First-principles data

According to r2SCAN-D4//ωB97X-D3(BJ), an intermediate of the gas-phase ligand exchange Ru(Me-amd)2(CO)2 + AlH3 → RuH(Me-amd)(CO)2 + AlH2(Me-amd) (singlet, with both the old and the new bonds; Me-amd: N,N'-dimethylacetamidinate) (remark: not checked against measurements) has an enthalpy change from the free reactants at 298 K of -217.0 kJ mol⁻¹.

According to PW6B95-D3(BJ)//ωB97X-D3(BJ), a gas-phase ligand-exchange intermediate (reactants In(CH3)3 + Al(CH3)2Cl, products In(CH3)2Cl + Al(CH3)3) (singlet state, after bond formation but before bond cleavage) (remark: not checked against measurements) has an enthalpy change from the free reactants at 298 K of -83.6 kJ mol⁻¹.

At the r2SCAN-D4//ωB97X-D3(BJ) level, the reactant complex of the gas-phase abstraction AlCl3 + SiH3 → AlCl2 + SiH3Cl (doublet) (remark: not checked against measurements) shows an enthalpy change from the free reactants at 298 K of -49.0 kJ mol⁻¹.

According to PBE0-D3(BJ)//ωB97X-D3(BJ), the product complex (PC) for the ligand exchange ScBr3(g) + AlCl3(g) → ScBr2Cl(g) + AlBrCl2(g) (spin-zero state) (remark: not checked against measurements) has an enthalpy change from the free reactants at 298 K of -163.0 kJ mol⁻¹.

According to r2SCAN-D4//ωB97X-D3(BJ), a gas-phase ligand-exchange intermediate (reactants Pt(CH2CHCH2)2 + AlCl3, products Pt(CH2CHCH2)Cl + Al(CH2CHCH2)Cl2) (singlet state, after bond formation but before bond cleavage) (remark: not checked against measurements) has an enthalpy change from the free reactants at 298 K of -100.8 kJ mol⁻¹.

At the ωB97M-V//ωB97X-D3(BJ) level, the product complex of the gas-phase reaction Hf(MeCp)2(CH3)2 + HOSiH2OSiH2OH → Hf(OSiH2OSiH2OH)(MeCp)(CH3)2 + MeCpH (singlet; second reactant: a molecular model of a pair of neighbouring silanols; surface modeled: silica; MeCpH: 1-methylcyclopentadiene) (remark: not checked against measurements) shows an enthalpy change from the free reactants at 298 K of -58.6 kJ mol⁻¹.

According to r2SCAN-D4//ωB97X-D3(BJ) (ωB97X-V for some structures), a gas-phase ligand-exchange intermediate (reactants MoF5 + Al(CH3)2Cl, products MoClF4 + Al(CH3)2F) (doublet, with both the old and the new bonds) (remark: not checked against measurements) has an enthalpy change from the free reactants at 298 K of -149.2 kJ mol⁻¹.

At the r2SCAN-D4//ωB97X-D3(BJ) level, the pre-reaction complex for the gas-phase abstraction reaction WO2Cl2 + SiH3 → WO2Cl + SiH3Cl (spin-1/2 state) (remark: not checked against measurements; strong spin-orbit coupling is left out) shows an enthalpy change from the free reactants at 298 K of -25.0 kJ mol⁻¹.

At the ωB97M-V//ωB97X-D3(BJ) level, the reactant complex of the gas-phase abstraction Ru(dmbd)(CO)3 + CH3 → Ru(CH3C(CH2)C(CH2)CH2)(CO)3 + CH4 (doublet; dmbd: 2,3-dimethylbutadiene) (remark: not checked against measurements) shows an enthalpy change from the free reactants at 298 K of -5.3 kJ mol⁻¹.

According to r2SCAN-D4//ωB97X-D3(BJ), the product complex (PC) for the ligand exchange Ga(C2H5)3(g) + AlCl3(g) → Ga(C2H5)2Cl(g) + Al(C2H5)Cl2(g) (spin-zero state) (remark: not checked against measurements) has an enthalpy change from the free reactants at 298 K of -148.2 kJ mol⁻¹.

According to PW6B95-D3(BJ)//ωB97X-D3(BJ), the product complex (PC) for the ligand exchange ScBr3(g) + AlI3(g) → ScBr2I(g) + AlBrI2(g) (spin-zero state) (remark: not checked against measurements) has an enthalpy change from the free reactants at 298 K of -152.4 kJ mol⁻¹.

According to PW6B95-D3(BJ)//ωB97X-D3(BJ), the product complex for the gas-phase protonolysis reaction Ni(CH2CHCH2)2 + CH3OH → Ni(CH2CHCH2)(CH3O) + CH3CHCH2 (spin-zero state) (remark: not checked against measurements) has an enthalpy change from the free reactants at 298 K of -7.8 kJ mol⁻¹.

According to ωB97M-V//ωB97X-D3(BJ), the pre-reaction complex of the gas-phase protolysis TaI5 + HCOOH → Ta(HCOO)I4 + HI (spin-zero state) (remark: not checked against measurements) has an enthalpy change from the free reactants at 298 K of -75.6 kJ mol⁻¹.

At the ωB97M-V//ωB97X-D3(BJ) level, the reactant complex of the gas-phase abstraction Ru(EtCp)(dmpd) + CH3 → Ru(CH3C(CH2)CHC(CH2)CH2)(EtCp) + CH4 (doublet; dmpd: 2,4-dimethylpentadienyl) (remark: not checked against measurements) shows an enthalpy change from the free reactants at 298 K of -23.8 kJ mol⁻¹.

At the PBE0-D3(BJ)//ωB97X-D3(BJ) level, the reactant complex (RC) of CH3CH2OH(g) + cyclo[OSiH2OSiH2OSiH2OSiH2](g) → CH3CH2OSiH2OSiH2OSiH2OSiH2OH(g) (singlet; second reactant: a molecular model of a siloxane ring of four Si; surface modeled: silica) (remark: not checked against measurements) shows an enthalpy change from the free reactants at 298 K of -25.7 kJ mol⁻¹.

At the r2SCAN-D4//ωB97X-D3(BJ) level, the prereaction adduct in the vapor-phase silylation RuCl2(CO)3 + SiH4 → Ru(SiH3)Cl(CO)3 + HCl (spin-zero state) (remark: not checked against measurements) shows an enthalpy change from the free reactants at 298 K of -47.6 kJ mol⁻¹.

According to PBE0-D3(BJ)//ωB97X-D3(BJ), the product complex for the gas-phase abstraction reaction NbCl5 + CH3 → NbCl4 + CH3Cl (spin-1/2 state) (remark: not checked against measurements) has an enthalpy change from the free reactants at 298 K of -99.5 kJ mol⁻¹.

According to r2SCAN-D4//ωB97X-D3(BJ), the reactant complex of the gas-phase reaction MoOF4 + SiH3NHSiH3 → MoO(N(SiH3)2)F3 + HF (singlet; second reactant: a molecular model of an imide bridge; surface modeled: silicon nitride) (remark: not checked against measurements) has an enthalpy change from the free reactants at 298 K of -59.1 kJ mol⁻¹.

At the PW6B95-D3(BJ)//ωB97X-D3(BJ) level, the reactant complex of the gas-phase reaction CoCp(CO) + HOSiH2OSiH2OH → CoH(OSiH2OSiH2OH)Cp(CO) (triplet; second reactant: a molecular model of a pair of neighbouring silanols; surface modeled: silica) (remark: not checked against measurements) shows an enthalpy change from the free reactants at 298 K of -50.8 kJ mol⁻¹.

According to PW6B95-D3(BJ)//ωB97X-D3(BJ), the entrance-channel complex of the gas-phase HfI4 + HOSiH2OSiH2OH → Hf(OSiH2OSiH2OH)I3 + HI reaction (singlet; path: proton relay through the neighboring OH; second reactant: a molecular model of a pair of neighbouring silanols; surface modeled: silica) (remark: not checked against measurements) has an enthalpy change from the free reactants at 298 K of -119.7 kJ mol⁻¹.

According to r2SCAN-D4//ωB97X-D3(BJ), the reactant complex of the gas-phase reaction Zr(N(CH3)2)4 + SiH(NH2)3 → ZrH(N(CH3)2)3 + Si(NH2)3(N(CH3)2) (singlet; second reactant: a molecular model of a hydride on nitride; surface modeled: silicon nitride) (remark: not checked against measurements) has an enthalpy change from the free reactants at 298 K of -47.6 kJ mol⁻¹.

At the ωB97M-V//ωB97X-D3(BJ) level, the product complex (PC) for the ligand exchange TiCl4(g) + AlH3(g) → TiHCl3(g) + AlH2Cl(g) (spin-zero state) (remark: not checked against measurements) shows an enthalpy change from the free reactants at 298 K of -99.7 kJ mol⁻¹.

At the r2SCAN-D4//ωB97X-D3(BJ) level, an intermediate of the gas-phase ligand exchange Ga(CH3)3 + AlH3 → GaH(CH3)2 + AlH2(CH3) (singlet, with both the old and the new bonds) (remark: not checked against measurements) shows an enthalpy change from the free reactants at 298 K of -115.1 kJ mol⁻¹.

At the PBE0-D3(BJ)//ωB97X-D3(BJ) level, an intermediate of the gas-phase reaction HN(CH3)2 + Si(OH)(OSiH3)3 → H2O + Si(OSiH3)3(N(CH3)2) (singlet, whose only reacting bonds are the old H-N and the new Si-N; second reactant: a molecular model of a lone silanol; surface modeled: silica) (remark: not checked against measurements) shows an enthalpy change from the free reactants at 298 K of 78.4 kJ mol⁻¹.

At the r2SCAN-D4//ωB97X-D3(BJ) level, the pre-reaction complex of the gas-phase reaction Si(OCH3)3(CH2CH2CH3) + Si(OH)(NH2)3 → Si(NH2)3(OSi(OCH3)2(CH2CH2CH3)) + CH3OH (singlet; second reactant: a molecular model of a silanol on nitride; surface modeled: silicon nitride) (remark: not checked against measurements) shows an enthalpy change from the free reactants at 298 K of -35.0 kJ mol⁻¹.

According to PW6B95-D3(BJ)//ωB97X-D3(BJ), the product complex (PC) for the ligand exchange In(CH3)3(g) + Zn(C2H5)2(g) → In(C2H5)(CH3)2(g) + Zn(C2H5)(CH3)(g) (spin-zero state) (remark: not checked against measurements) has an enthalpy change from the free reactants at 298 K of -32.8 kJ mol⁻¹.

At the r2SCAN-D4//ωB97X-D3(BJ) level, the product complex of the gas-phase protolysis Rh(CH2CHCH2)3 + HCOOH → Rh(CH2CHCH2)2(HCOO) + CH3CHCH2 (singlet) (remark: not checked against measurements) shows an enthalpy change from the free reactants at 298 K of -58.9 kJ mol⁻¹.

According to ωB97M-V//ωB97X-D3(BJ), the reactant complex of the gas-phase reaction MoO2Br2 + SiF(OSiH3)3 → MoO2BrF + SiBr(OSiH3)3 (singlet; second reactant: a molecular model of a fluoride; surface modeled: silica) (remark: not checked against measurements) has an enthalpy change from the free reactants at 298 K of -32.4 kJ mol⁻¹.

According to PBE0-D3(BJ)//ωB97X-D3(BJ), the entrance complex for the WO2Cl + HCl abstraction channel of the gas-phase H + WO2Cl2 reaction (spin-1/2 state) (remark: not checked against measurements; strong spin-orbit coupling is left out) has an enthalpy change from the free reactants at 298 K of -1.7 kJ mol⁻¹.

According to r2SCAN-D4//ωB97X-D3(BJ), an intermediate of the gas-phase ligand exchange Al(CH3CH(CH3)O)(CH3)2 + BH3 → AlH(CH3CH(CH3)O)(CH3) + BH2CH3 (singlet state, after bond formation but before bond cleavage) (remark: not checked against measurements) has an enthalpy change from the free reactants at 298 K of -139.5 kJ mol⁻¹.

At the PW6B95-D3(BJ)//ωB97X-D3(BJ) level, the product complex of the gas-phase abstraction NbF5 + CH3 → NbF4 + CH3F (doublet) (remark: not checked against measurements) shows an enthalpy change from the free reactants at 298 K of 2.3 kJ mol⁻¹.

At the ωB97M-V//ωB97X-D3(BJ) level, the reactant complex of the gas-phase abstraction Ir(EtCp)(cod) + H → Ir(cyclo[CH2CH2CHCHCH2CHCHCH])(EtCp) + H2 (doublet; cod: 1,5-cyclooctadiene) (remark: not checked against measurements) shows an enthalpy change from the free reactants at 298 K of 0.9 kJ mol⁻¹.